| formula | system | functional | remark | result |
|---|---|---|---|---|
| methylated a-SiO2 representing SiOCH, with surface densities of 2.8 nm⁻² for Si-CH3 and 1.4 nm⁻² for OH | reaction O-H* + Hf(MeCp)2Me2 → O-Hf(MeCp)2Me* + CH4 (Hf(MeCp)2Me2 = dimethylbis(methylcyclopentadienyl)hafnium), 1.45 nm² cell, gas at 10 Pa | transition-state theory on rev-vdW-DF2//r2SCAN+rVV10 | this method missed its lab check on sticking probabilities; one patch of a glass that a learned potential made; the slab may have a lower form | Arrhenius activation energy of the reaction from the adsorbed state (250 °C) 0.38 eV; log10 of the rate constant of the reaction from the adsorbed state in s⁻¹ (250 °C) 7.6; log10 of the reverse rate constant in s⁻¹ (250 °C) -12.1; log10 of the reaction probability per collision (250 °C) -4.1 |
| β-Si3N4(0001) with mixed OH/NH termination (6.0 and 6.0 groups per nm², respectively) | reaction O-H* + MoF6 → O-MoF5* + HF, 1.50 nm² cell, gas at 10 Pa | transition-state theory on rev-vdW-DF2//r2SCAN+rVV10 | this method missed its lab check on sticking probabilities; includes a surface proton's move; the slab has a lower form | Arrhenius activation energy of the reaction from the adsorbed state (250 °C) 0.91 eV; log10 of the rate constant of the reaction from the adsorbed state in s⁻¹ (250 °C) 4.3 |
| clean TiN(100) surface | reaction Ru(EtCp)(dmpd) → Ru(dmpd)* + EtCp* (Ru(EtCp)(dmpd) = (2,4-dimethylpentadienyl)(ethylcyclopentadienyl)ruthenium) at a full inhibitor layer of trimethoxy(propyl)silane (bound by Si(nPr)(OMe)3 → SiC5H13O2* + CH3O*; 1.7 per nm²), 1.78 nm² cell, gas at 10 Pa | transition-state theory on optB88-vdW//r2SCAN+rVV10 | not checked against measurements; from a constrained structure, not a true saddle; its electronic state is in doubt; with estimated vibrations | Arrhenius activation energy of the reaction from the adsorbed state (250 °C) 3.17 eV; log10 of the rate constant of the reaction from the adsorbed state in s⁻¹ (250 °C) -16.6; log10 of the forward rate per site in s⁻¹, ignoring the reverse reaction (250 °C) -24.7 |
| amorphous HfO2 surface with an OH density of 6.7 nm⁻² | reaction Ru(dmbd)(CO)3 → Ru(dmbd)(CO)2* + CO (Ru(dmbd)(CO)3 = tricarbonyl(2,3-dimethylbutadiene)ruthenium), 1.19 nm² cell, gas at 10 Pa | transition-state theory on rev-vdW-DF2//r2SCAN+rVV10 | this method missed its lab check on sticking probabilities; one patch of a glass that a learned potential made; other bonds change too; the saddle may be that of another motion | Arrhenius activation energy of the reaction from the adsorbed state (250 °C) 1.76 eV; log10 of the rate constant of the reaction from the adsorbed state in s⁻¹ (250 °C) -3.8; log10 of the reverse rate constant in s⁻¹ (250 °C) 9.1; log10 of the reaction probability per collision (250 °C) -14.9 |
| amorphous Al2O3 surface with an OH density of 7.2 nm⁻² | reaction O-H* + RuCpEt(CO)2 → O-RuEt(CO)2* + CpH (RuCpEt(CO)2 = dicarbonyl(cyclopentadienyl)(ethyl)ruthenium), 1.11 nm² cell, gas at 10 Pa | transition-state theory on r2SCAN+rVV10 | this method missed its lab check on sticking probabilities; a higher saddle may lie on the way; includes a surface proton's move; one patch of a glass that a learned potential made; the slab has a lower form | Arrhenius activation energy of the reaction from the adsorbed state (250 °C) 1.14 eV; log10 of the prefactor of the reaction from the adsorbed state in s⁻¹ (250 °C) 12.7; log10 of the rate constant of the reaction from the adsorbed state in s⁻¹ (250 °C) 1.7 |
| bare Co(0001) surface | reaction [C4H7O]* + HfCl4 → Cl* + [C4H7O]HfCl3* at a full inhibitor layer of butanal (bound by butanal → C4H7O* + ½ H2; 6.1 per nm²), less one molecule per cell,, 1.47 nm² cell, gas at 10 Pa | transition-state theory on optB88-vdW//r2SCAN+rVV10 | not checked against measurements; from a constrained structure, not a true saddle; the reference layer relaxed to a lower form; the top may be a constrained point on the way into the layer; with estimated vibrations | Arrhenius activation energy of the reaction from the adsorbed state (250 °C) 0.78 eV; log10 of the rate constant of the reaction from the adsorbed state in s⁻¹ (250 °C) 4.9; log10 of the reverse rate constant in s⁻¹ (250 °C) -0.9; log10 of the forward rate per site in s⁻¹, ignoring the reverse reaction (250 °C) -5.5 |
| bare Ru(0001) surface | reaction Hf(OiPr)4 → C12H27HfO4* + H* (by C-H scission; Hf(OiPr)4 = tetraisopropoxohafnium), 1.57 nm² cell, gas at 10 Pa | transition-state theory on rev-vdW-DF2//r2SCAN+rVV10 | this method missed its lab check on sticking probabilities; with estimated vibrations | Arrhenius activation energy of the reaction from the adsorbed state (250 °C) 0.57 eV; log10 of the rate constant of the reaction from the adsorbed state in s⁻¹ (250 °C) 8.3; log10 of the reverse rate constant in s⁻¹ (250 °C) 5.6; log10 of the reaction probability per collision (250 °C) 0.0 |
| unpassivated, adsorbate-free p(2x2) Ge(100) with asymmetric surface dimers | reaction PCl3 → PCl2* + Cl*, 1.28 nm² cell, gas at 10 Pa | transition-state theory on rev-vdW-DF2//r2SCAN+rVV10 | this method missed its lab check on sticking probabilities; a lower path may exist | Arrhenius activation energy of the reaction from the adsorbed state (250 °C) 0.18 eV; log10 of the rate constant of the reaction from the adsorbed state in s⁻¹ (250 °C) 11.3; log10 of the reverse rate constant in s⁻¹ (250 °C) -0.9; log10 of the forward rate per site in s⁻¹, ignoring the reverse reaction (250 °C) 4.1 |